Computed values

At the HSE06 level, Cd substituting for Ca (12-fold site) in Ca3Pd9B2Ge (P-3) (1 in 9) shows a N(E) within ~0.4 eV of EF of 0.277 states/eV per atom. According to N12, TaPt9Cu2 (No. 123) has a N(E) within ~0.4 eV of EF of 0.862 states/eV per atom. According to optPBE-vdW, the neutral nitrogen vacancy (next to 4 Hf and 2 W) in HfW3N2 (No. 99) (24-atom supercell) has a N(E) within ~0.4 eV of EF of 0.419 states/eV per atom. According to HSE06, a neutral Ta vacancy (next to 12 Co and 4 Ta) in Ta3WCo8 (P3m1) (36-atom cell) has a N(E) within ~0.4 eV of EF of 0.489 states/eV per atom, a spin polarization ratio near the Fermi energy of -0.09 %, a cell spin magnetic moment of 48.34 μB and a max. atomic spin moment ms of 2.115 μB. According to HISS, a zinc atom occupying an iridium lattice site in Mo3Ir (No. 223) (1-in-8 replacement) has a N(E) within ~0.4 eV of EF of 0.757 states/eV per atom. According to LDA, the neutral magnesium vacancy in MgSc3N (No. 221) (35-atom supercell) has a N(E) within ~0.4 eV of EF of 0.905 states/eV per atom. According to PBEsol, a silver atom occupying a gold lattice site in Ca4AuBi3 (No. 123) (1-in-4 replacement) (remark: doubtful) has a N(E) within ~0.4 eV of EF of 0.342 states/eV per atom. According to PBEsol, a fluorine atom occupying an oxygen lattice site (site 3 of 3) in Ba2YFe3O8 (No. 123) (x_F = 12.5%) (remark: not the ground state) has a N(E) within ~0.4 eV of EF of 0.426 states/eV per atom, a spin polarization ratio near the Fermi energy of -62.13 %, a cell spin magnetic moment of 11.85 μB and a max. atomic spin moment ms of 3.360 μB. According to v2-sregTM, Mg3Ag12Al (No. 123) has a N(E) within ~0.4 eV of EF of 0.304 states/eV per atom. According to HSE06, a copper atom occupying a platinum lattice site in PtB (No. 166) (1-in-14 replacement) has a N(E) within ~0.4 eV of EF of 0.122 states/eV per atom. According to HISS, a zirconium atom occupying an yttrium lattice site (5-fold site) in Y4C5 (No. 55) (1-in-16 replacement) (remark: doubtful: the cells may differ in a second way, such as a distortion that only some of them made, so their differences needn't come from the stated change) has a N(E) within ~0.4 eV of EF of 0.210 states/eV per atom. According to r2SCAN, a titanium atom occupying a tantalum lattice site (next to 6 Al and 6 Ta) in Ta2Al (No. 141) (1-in-16 replacement) has a N(E) within ~0.4 eV of EF of 0.493 states/eV per atom. According to LDA, a neutral helium interstitial in Ba8Bi5Se (No. 82) (28-atom supercell) has a N(E) within ~0.4 eV of EF of 0.664 states/eV per atom. According to HSE06, a neutral Mg vacancy in SrMgZnGe2 (I-4m2) (25-atom cell) has a N(E) within ~0.4 eV of EF of 0.194 states/eV per atom. At the PBEsol level, the neutral silicon vacancy (4-fold site) in La2Ir4CuSi3 (No. 115) (30-atom supercell) shows a N(E) within ~0.4 eV of EF of 0.423 states/eV per atom. According to vdW-DF-cx, the neutral zirconium vacancy (site 4 of 4) in Hf2Zr4TiN7 (No. 8) (42-atom supercell) has a N(E) within ~0.4 eV of EF of 0.314 states/eV per atom. According to r²SCAN+D3(BJ)-ATM, a neutral antimony-on-silver antisite defect in V3Ag2SbS6 (No. 189) (36-atom supercell) has a N(E) within ~0.4 eV of EF of 0.382 states/eV per atom. At the r2SCAN level, a neutral arsenic-on-gallium antisite defect (site 1 of 4) in Ga2AlN2As (No. 6) (24-atom supercell) shows a N(E) within ~0.4 eV of EF of 0.058 states/eV per atom. At the r2SCAN level, ScZr2Rh4Zn (R-3m) shows a N(E) within ~0.4 eV of EF of 0.538 states/eV per atom. According to HSE06, a neutral carbon-on-germanium antisite defect in GeSi3C (No. 166) (40-atom supercell) has a N(E) within ~0.4 eV of EF of 0.058 states/eV per atom. According to optB88-vdW, Cd substituting for Ag in AgGa2Se4 (P-42m) (1 in 4) has a N(E) within ~0.4 eV of EF of 0.396 states/eV per atom. According to vdW-DF-cx, ordered Zr0.75Ti0.25As (No. 156) has a N(E) within ~0.4 eV of EF of 0.415 states/eV per atom. At the r²SCAN+SOC level, Ag substituting for Au in Sr8RhAu2 (C2/m) (1 in 6) shows a N(E) within ~0.4 eV of EF of 0.666 states/eV per atom. At the r²SCAN+SOC level, the neutral niobium vacancy (next to 3 Nb and 5 Ta) in Ta6Nb5 (No. 12) (33-atom supercell) shows a N(E) within ~0.4 eV of EF of 1.264 states/eV per atom.